Simulation summary

At the PET-MAD, harmonic, on a structure that the potential relaxed and DFT didn't level, W5SrGe3 (Pmm2) shows a frequency of the softest zone-centre optic mode with a machine-learning interatomic potential (negative when imaginary) of -42 cm⁻¹, a MLIP highest zone-center phonon frequency without the non-analytical correction of 266 cm⁻¹, a lowest vibrational wavenumber among modes that double the unit cell (machine-learned force field, negative when imaginary) of -42 cm⁻¹, a wavenumber of the largest imaginary mode from a machine-learned force field (written as negative, 0 if absent) of -42 cm⁻¹ and a phonon ω_max (MLIP) of 277 cm⁻¹. According to PET-MAD, harmonic, on a structure that the potential relaxed and DFT didn't, Sc3O4 (Cmcm) has a frequency of the softest zone-centre optic mode with a machine-learning interatomic potential (negative when imaginary) of -42 cm⁻¹, a MLIP highest zone-center phonon frequency without the non-analytical correction of 521 cm⁻¹, a lowest vibrational wavenumber among modes that double the unit cell (machine-learned force field, negative when imaginary) of 47 cm⁻¹, a wavenumber of the largest imaginary mode from a machine-learned force field (written as negative, 0 if absent) of -42 cm⁻¹ and a phonon ω_max (MLIP) of 535 cm⁻¹. According to a learned potential, harmonic, on a structure that the potential relaxed and DFT didn't, Bi2Ni2O7 (Fd-3m) has a frequency of the softest zone-centre optic mode with a machine-learning interatomic potential (negative when imaginary) of -83 cm⁻¹, a MLIP highest zone-center phonon frequency without the non-analytical correction of 553 cm⁻¹, a lowest vibrational wavenumber among modes that double the unit cell (machine-learned force field, negative when imaginary) of -49 cm⁻¹, a wavenumber of the largest imaginary mode from a machine-learned force field (written as negative, 0 if absent) of -83 cm⁻¹ and a phonon ω_max (MLIP) of 568 cm⁻¹. According to PET-MAD, harmonic, on a structure that the potential relaxed and DFT didn't, NiMg2P2 (P3) has a frequency of the softest zone-centre optic mode with a machine-learning interatomic potential (negative when imaginary) of 6 cm⁻¹, a MLIP highest zone-center phonon frequency without the non-analytical correction of 437 cm⁻¹, a lowest vibrational wavenumber among modes that double the unit cell (machine-learned force field, negative when imaginary) of -1 cm⁻¹ and a phonon ω_max (MLIP) of 437 cm⁻¹. At the PET-MAD, harmonic, on a structure that the potential relaxed and DFT didn't level, MoCu4O5 (I-4) shows a frequency of the softest zone-centre optic mode with a machine-learning interatomic potential (negative when imaginary) of 66 cm⁻¹, a MLIP highest zone-center phonon frequency without the non-analytical correction of 863 cm⁻¹, a lowest vibrational wavenumber among modes that double the unit cell (machine-learned force field, negative when imaginary) of 17 cm⁻¹, a wavenumber of the largest imaginary mode from a machine-learned force field (written as negative, 0 if absent) of 0 cm⁻¹, a phonon ω_max (MLIP) of 863 cm⁻¹ and an average vibrational frequency calculated with a machine-learned force field of 301 cm⁻¹. According to a learned potential, harmonic, on a structure that the potential relaxed and DFT didn't, Mo2MgSe7 (P1) has a frequency of the softest zone-centre optic mode with a machine-learning interatomic potential (negative when imaginary) of 7 cm⁻¹, a MLIP highest zone-center phonon frequency without the non-analytical correction of 365 cm⁻¹, a lowest vibrational wavenumber among modes that double the unit cell (machine-learned force field, negative when imaginary) of -17 cm⁻¹, a wavenumber of the largest imaginary mode from a machine-learned force field (written as negative, 0 if absent) of -17 cm⁻¹ and a phonon ω_max (MLIP) of 399 cm⁻¹. At the PET-OMat, harmonic, on a structure that the potential relaxed and DFT didn't level, GaCo2BiO5 (Pca2_1) shows a frequency of the softest zone-centre optic mode with a machine-learning interatomic potential (negative when imaginary) of 29 cm⁻¹, a MLIP highest zone-center phonon frequency without the non-analytical correction of 707 cm⁻¹, a lowest vibrational wavenumber among modes that double the unit cell (machine-learned force field, negative when imaginary) of 17 cm⁻¹, a wavenumber of the largest imaginary mode from a machine-learned force field (written as negative, 0 if absent) of 0 cm⁻¹, a phonon ω_max (MLIP) of 707 cm⁻¹ and an average vibrational frequency calculated with a machine-learned force field of 298 cm⁻¹. According to PET-OMat, harmonic, on a structure that the potential relaxed and DFT didn't, Mg2WFe (P4/nmm) has a frequency of the softest zone-centre optic mode with a machine-learning interatomic potential (negative when imaginary) of 6 cm⁻¹, a MLIP highest zone-center phonon frequency without the non-analytical correction of 263 cm⁻¹, a lowest vibrational wavenumber among modes that double the unit cell (machine-learned force field, negative when imaginary) of 2 cm⁻¹, a wavenumber of the largest imaginary mode from a machine-learned force field (written as negative, 0 if absent) of 0 cm⁻¹, a phonon ω_max (MLIP) of 276 cm⁻¹ and an average vibrational frequency calculated with a machine-learned force field of 165 cm⁻¹. According to PET-MAD, harmonic, on a structure that the potential relaxed and DFT didn't, Ni3Ti2As4 (P2_1/m) has a frequency of the softest zone-centre optic mode with a machine-learning interatomic potential (negative when imaginary) of 75 cm⁻¹, a MLIP highest zone-center phonon frequency without the non-analytical correction of 314 cm⁻¹, a lowest vibrational wavenumber among modes that double the unit cell (machine-learned force field, negative when imaginary) of 44 cm⁻¹, a wavenumber of the largest imaginary mode from a machine-learned force field (written as negative, 0 if absent) of 0 cm⁻¹, a phonon ω_max (MLIP) of 326 cm⁻¹ and an average vibrational frequency calculated with a machine-learned force field of 186 cm⁻¹. At the PET-MAD, harmonic, on a structure that the potential relaxed and DFT didn't level, Ta6ScGe (Cmcm) shows a frequency of the softest zone-centre optic mode with a machine-learning interatomic potential (negative when imaginary) of 26 cm⁻¹, a MLIP highest zone-center phonon frequency without the non-analytical correction of 216 cm⁻¹, a lowest vibrational wavenumber among modes that double the unit cell (machine-learned force field, negative when imaginary) of 13 cm⁻¹, a wavenumber of the largest imaginary mode from a machine-learned force field (written as negative, 0 if absent) of 0 cm⁻¹, a phonon ω_max (MLIP) of 221 cm⁻¹ and an average vibrational frequency calculated with a machine-learned force field of 127 cm⁻¹. According to PET-OMat, harmonic, on a structure that the potential relaxed and DFT didn't, CrSi3 (Pmma) has a frequency of the softest zone-centre optic mode with a machine-learning interatomic potential (negative when imaginary) of 56 cm⁻¹, a MLIP highest zone-center phonon frequency without the non-analytical correction of 518 cm⁻¹, a lowest vibrational wavenumber among modes that double the unit cell (machine-learned force field, negative when imaginary) of 20 cm⁻¹, a wavenumber of the largest imaginary mode from a machine-learned force field (written as negative, 0 if absent) of 0 cm⁻¹, a phonon ω_max (MLIP) of 518 cm⁻¹ and an average vibrational frequency calculated with a machine-learned force field of 304 cm⁻¹. At the PET-OMat, harmonic, on a structure that the potential relaxed and DFT didn't level, Hf2V5Ni3 (Pmma) shows a frequency of the softest zone-centre optic mode with a machine-learning interatomic potential (negative when imaginary) of 25 cm⁻¹, a MLIP highest zone-center phonon frequency without the non-analytical correction of 275 cm⁻¹, a lowest vibrational wavenumber among modes that double the unit cell (machine-learned force field, negative when imaginary) of -113 cm⁻¹, a wavenumber of the largest imaginary mode from a machine-learned force field (written as negative, 0 if absent) of -113 cm⁻¹ and a phonon ω_max (MLIP) of 281 cm⁻¹. At the PET-MAD, harmonic, on a structure that the potential relaxed and DFT didn't level, PtAu2MoO6 (P2/c) shows a frequency of the softest zone-centre optic mode with a machine-learning interatomic potential (negative when imaginary) of 31 cm⁻¹, a MLIP highest zone-center phonon frequency without the non-analytical correction of 898 cm⁻¹, a lowest vibrational wavenumber among modes that double the unit cell (machine-learned force field, negative when imaginary) of 16 cm⁻¹, a wavenumber of the largest imaginary mode from a machine-learned force field (written as negative, 0 if absent) of 0 cm⁻¹, a phonon ω_max (MLIP) of 909 cm⁻¹ and an average vibrational frequency calculated with a machine-learned force field of 346 cm⁻¹. According to PET-MAD, harmonic, on a structure that the potential relaxed and DFT didn't, Ba2O3 (I4_1/amd) has a frequency of the softest zone-centre optic mode with a machine-learning interatomic potential (negative when imaginary) of 66 cm⁻¹, a MLIP highest zone-center phonon frequency without the non-analytical correction of 928 cm⁻¹, a lowest vibrational wavenumber among modes that double the unit cell (machine-learned force field, negative when imaginary) of 49 cm⁻¹, a wavenumber of the largest imaginary mode from a machine-learned force field (written as negative, 0 if absent) of 0 cm⁻¹, a phonon ω_max (MLIP) of 940 cm⁻¹ and an average vibrational frequency calculated with a machine-learned force field of 221 cm⁻¹. At the PET-MAD, harmonic, on a structure that the potential relaxed and DFT didn't level, TaCO4 (P4_2/mnm) shows a frequency of the softest zone-centre optic mode with a machine-learning interatomic potential (negative when imaginary) of 20 cm⁻¹, a MLIP highest zone-center phonon frequency without the non-analytical correction of 1763 cm⁻¹, a lowest vibrational wavenumber among modes that double the unit cell (machine-learned force field, negative when imaginary) of 8 cm⁻¹, a wavenumber of the largest imaginary mode from a machine-learned force field (written as negative, 0 if absent) of 0 cm⁻¹, a phonon ω_max (MLIP) of 1763 cm⁻¹ and an average vibrational frequency calculated with a machine-learned force field of 507 cm⁻¹. At the PET-MAD, harmonic, on a structure that the potential relaxed and DFT didn't level, GeSb2Se6 (P-1) shows a frequency of the softest zone-centre optic mode with a machine-learning interatomic potential (negative when imaginary) of 19 cm⁻¹, a MLIP highest zone-center phonon frequency without the non-analytical correction of 284 cm⁻¹, a lowest vibrational wavenumber among modes that double the unit cell (machine-learned force field, negative when imaginary) of 8 cm⁻¹, a wavenumber of the largest imaginary mode from a machine-learned force field (written as negative, 0 if absent) of 0 cm⁻¹, a phonon ω_max (MLIP) of 285 cm⁻¹ and an average vibrational frequency calculated with a machine-learned force field of 126 cm⁻¹. According to PET-OMat, harmonic, on a structure that the potential relaxed and DFT didn't, PdCoCrSrP3 (Pnma) has a frequency of the softest zone-centre optic mode with a machine-learning interatomic potential (negative when imaginary) of 34 cm⁻¹, a MLIP highest zone-center phonon frequency without the non-analytical correction of 378 cm⁻¹, a lowest vibrational wavenumber among modes that double the unit cell (machine-learned force field, negative when imaginary) of -14 cm⁻¹, a wavenumber of the largest imaginary mode from a machine-learned force field (written as negative, 0 if absent) of -14 cm⁻¹ and a phonon ω_max (MLIP) of 386 cm⁻¹. According to a learned potential, harmonic, on a structure that the potential relaxed and DFT didn't, Ba2(VO)3(PF6)F12 (R32) has a frequency of the softest zone-centre optic mode with a machine-learning interatomic potential (negative when imaginary) of -17 cm⁻¹, a MLIP highest zone-center phonon frequency without the non-analytical correction of 1096 cm⁻¹, a lowest vibrational wavenumber among modes that double the unit cell (machine-learned force field, negative when imaginary) of -18 cm⁻¹, a wavenumber of the largest imaginary mode from a machine-learned force field (written as negative, 0 if absent) of -18 cm⁻¹ and a phonon ω_max (MLIP) of 1097 cm⁻¹. According to PET-OMat, harmonic, on a structure that the potential relaxed and DFT didn't, Ni2HfO5 (Pbam) has a frequency of the softest zone-centre optic mode with a machine-learning interatomic potential (negative when imaginary) of 75 cm⁻¹, a MLIP highest zone-center phonon frequency without the non-analytical correction of 708 cm⁻¹, a lowest vibrational wavenumber among modes that double the unit cell (machine-learned force field, negative when imaginary) of 58 cm⁻¹, a wavenumber of the largest imaginary mode from a machine-learned force field (written as negative, 0 if absent) of 0 cm⁻¹, a phonon ω_max (MLIP) of 711 cm⁻¹ and an average vibrational frequency calculated with a machine-learned force field of 380 cm⁻¹. At the PET-OMat, harmonic, on a structure that the potential relaxed and DFT didn't level, Sr3Cu2O4 (Cmcm) shows a frequency of the softest zone-centre optic mode with a machine-learning interatomic potential (negative when imaginary) of 22 cm⁻¹, a MLIP highest zone-center phonon frequency without the non-analytical correction of 625 cm⁻¹, a lowest vibrational wavenumber among modes that double the unit cell (machine-learned force field, negative when imaginary) of 12 cm⁻¹, a wavenumber of the largest imaginary mode from a machine-learned force field (written as negative, 0 if absent) of 0 cm⁻¹, a phonon ω_max (MLIP) of 625 cm⁻¹ and an average vibrational frequency calculated with a machine-learned force field of 222 cm⁻¹. According to PET-MAD, harmonic, on a structure that the potential relaxed and DFT didn't, AgGeSiTe4 (P2/c) has a frequency of the softest zone-centre optic mode with a machine-learning interatomic potential (negative when imaginary) of 20 cm⁻¹, a MLIP highest zone-center phonon frequency without the non-analytical correction of 380 cm⁻¹, a lowest vibrational wavenumber among modes that double the unit cell (machine-learned force field, negative when imaginary) of 12 cm⁻¹, a wavenumber of the largest imaginary mode from a machine-learned force field (written as negative, 0 if absent) of 0 cm⁻¹, a phonon ω_max (MLIP) of 381 cm⁻¹ and an average vibrational frequency calculated with a machine-learned force field of 136 cm⁻¹. At the PET-MAD, harmonic, on a structure that the potential relaxed and DFT didn't level, TiGa3O6 (C2/m) shows a frequency of the softest zone-centre optic mode with a machine-learning interatomic potential (negative when imaginary) of 48 cm⁻¹, a MLIP highest zone-center phonon frequency without the non-analytical correction of 790 cm⁻¹, a lowest vibrational wavenumber among modes that double the unit cell (machine-learned force field, negative when imaginary) of 27 cm⁻¹, a wavenumber of the largest imaginary mode from a machine-learned force field (written as negative, 0 if absent) of 0 cm⁻¹, a phonon ω_max (MLIP) of 810 cm⁻¹ and an average vibrational frequency calculated with a machine-learned force field of 374 cm⁻¹. At the PET-MAD, harmonic, on a structure that the potential relaxed and DFT didn't level, Au2RuTe3 (Cm) shows a frequency of the softest zone-centre optic mode with a machine-learning interatomic potential (negative when imaginary) of -1 cm⁻¹, a MLIP highest zone-center phonon frequency without the non-analytical correction of 226 cm⁻¹, a lowest vibrational wavenumber among modes that double the unit cell (machine-learned force field, negative when imaginary) of -3 cm⁻¹ and a phonon ω_max (MLIP) of 226 cm⁻¹. At the PET-MAD, harmonic, on a structure that the potential relaxed and DFT didn't level, MgHg3O4 (C2) shows a frequency of the softest zone-centre optic mode with a machine-learning interatomic potential (negative when imaginary) of 8 cm⁻¹, a MLIP highest zone-center phonon frequency without the non-analytical correction of 711 cm⁻¹, a lowest vibrational wavenumber among modes that double the unit cell (machine-learned force field, negative when imaginary) of 4 cm⁻¹, a wavenumber of the largest imaginary mode from a machine-learned force field (written as negative, 0 if absent) of 0 cm⁻¹, a phonon ω_max (MLIP) of 743 cm⁻¹ and an average vibrational frequency calculated with a machine-learned force field of 273 cm⁻¹.